Computed values

When Te₄Sb₃AsCl₄ (Cm) (under biaxial strain of -3% in the (001) plane) is calculated with rVV10, the volume is 31 Å³ per atom.